DFT results

- EuRhGa (#129): HSE06 D(E) averaged from about 0.2 eV below to about 0.2 eV above EF 0.226 states/eV per atom, spin polarisation in the vicinity of the Fermi level 35.84 %, Voigt–Reuss–Hill shear modulus 29.20 GPa, Hill Young's modulus EH 71.68 GPa, C11 114.1 GPa, C12 38.81 GPa
- rutile-type RuO₂, strained +1.8% in shear between [110] and [001]: revTPSS D(E) averaged from about 0.2 eV below to about 0.2 eV above EF 0.548 states/eV per atom
- BaSr2Cd (I4/mmm), on the lattice of BaSr2Zn: r2SCAN D(E) averaged from about 0.2 eV below to about 0.2 eV above EF 0.904 states/eV per atom
- VPd2Ag (P4/mmm): LAK D(E) averaged from about 0.2 eV below to about 0.2 eV above EF 0.894 states/eV per atom, mean carrier speed at the Fermi energy 3.404 10⁵ m/s
- La4CSeS2 (P2/m), on the lattice of Y4CSeS2: PBEsol D(E) averaged from about 0.2 eV below to about 0.2 eV above EF 0.332 states/eV per atom
- LaRhGa (#12): HSE06 D(E) averaged from about 0.2 eV below to about 0.2 eV above EF 0.497 states/eV per atom
- Mg₂PH (#166): HSE06 D(E) averaged from about 0.2 eV below to about 0.2 eV above EF 0.017 states/eV per atom, C11 105.8 GPa, C12 62.04 GPa, C13 61.88 GPa, C33 61.70 GPa, C44 80.92 GPa
- NiAl (#59): PBEsol D(E) averaged from about 0.2 eV below to about 0.2 eV above EF 0.492 states/eV per atom, mean carrier speed at the Fermi energy 5.031 10⁵ m/s, polarization-averaged intraband plasma energy 5.607 eV, (ρλ)_avg over directions 9.108 10⁻¹⁶ Ω m²
- YCuZnAl2 (I4mm): HSE06 D(E) averaged from about 0.2 eV below to about 0.2 eV above EF 0.322 states/eV per atom, Voigt–Reuss–Hill shear modulus 51.56 GPa, Hill Young's modulus EH 129.6 GPa, C11 165.8 GPa, C12 29.04 GPa, C13 69.81 GPa
- Sc₂VAlN (#123): LDA D(E) averaged from about 0.2 eV below to about 0.2 eV above EF 0.686 states/eV per atom, spin polarisation in the vicinity of the Fermi level -19.88 %, maximum site-projected spin moment 0.341 μ_B
- TaMo₃ (#71), strained +3% in shear between [010] and [001]: PBEsol D(E) averaged from about 0.2 eV below to about 0.2 eV above EF 0.474 states/eV per atom, mean carrier speed at the Fermi energy 7.372 10⁵ m/s, strain energy per atom 6.637 meV per atom, shear stress 4.516 GPa
- Zr2PtPd (Cmmm): vdW-DF-cx D(E) averaged from about 0.2 eV below to about 0.2 eV above EF 1.067 states/eV per atom, mean carrier speed at the Fermi energy 4.463 10⁵ m/s
- tetragonal MoGe₂, [001] axis strained uniaxially by +0.8%: HSE06 D(E) averaged from about 0.2 eV below to about 0.2 eV above EF 0.081 states/eV per atom, strain energy per atom 1.108 meV per atom, uniaxial stress (tension positive) 2.917 GPa
- In2Bi (P63/mmc): PBEsol D(E) averaged from about 0.2 eV below to about 0.2 eV above EF 0.396 states/eV per atom
- W2N (P63/mmc), +4.5% biaxial strain in the (10-10) plane, other dimensions held: r2SCAN D(E) averaged from about 0.2 eV below to about 0.2 eV above EF 0.588 states/eV per atom, strain energy per atom 117.8 meV per atom, mean biaxial stress (tension positive) 30.89 GPa
- MgAg₂Zn₃ (#191), at the lattice parameters of MgPd₂Zn₃: r²SCAN+SOC D(E) averaged from about 0.2 eV below to about 0.2 eV above EF 0.261 states/eV per atom